Computed values

α-cristobalite SiO2(101) with 4.9 Q³ silanols/nm², Sb atom (in C4H11N2Sb; bonded to 2 N, and to O of the surface) of the adsorbed product of the step O-Sb(NMe2)2* + H → O-Sb(NMe2)(NMeCH2)* + H2 (earlier: Sb(NMe2)3 binds at O-H and loses NMe2 as HNMe2), coverage 0.61 per nm² by r2SCAN ΔSCF on r2SCAN+rVV10 geometries (remark: its lab check passed, but had no case like this; its calibration, in a metal, may not carry over; the product may have lower forms; less sure, as electrons probably drifted into a level that the hole pulls down) => binding energy E_b of the antimony 3d5/2 level with respect to the vacuum level of the surface without adsorbates (calibrated to one measured line) 535.62 eV